First-principles data

With PBEsol, we obtain for TaRuO4 (P2_1/c) (uniaxial strain ∥ [001]: +3.6%) (remark: doubtful) a density of states N(E) averaged over approximately EF ± 0.4 eV of 0.548 states/eV per atom and a spin polarisation near the Fermi level of -20.39 %.